DFT results

compound & system & method & remark & result \\
\hline
clean Ru(0001) & band of the C-O stretch of CO bonded to Ru (mixed with the C-O stretch of CO bonded to W; 2 modes per cell) at the reacting site after the step W(CO)5* → W(CO)4* + CO* (earlier: W(CO)6 dissociates at its bond to CO), 1.0 nm² supercell & r²SCAN+rVV10 & such values missed their lab check in r2SCAN+rVV10; the product may have lower forms & intensity-weighted mean harmonic frequency 2015 cm-1 \\
α-cristobalite SiO2(101) with 4.9 single silanols per nm² & band of the Hf-O stretch of O bonded to Hf and Ta (one mode per cell) at the reacting site after the step Ta-O-H* + HfCl4 → Ta-O-HfCl3* + HCl (earlier: TaCl5 binds at O-H and loses Cl as HCl, then H2O replaces the grafted group's Cl with OH, releasing HCl (four times)), 1.6 nm² cell & DFT (PBEsol) & such values missed their lab check in r2SCAN+rVV10; the product may have lower forms & harmonic vibrational wavenumber ν̃ 616 cm-1 \\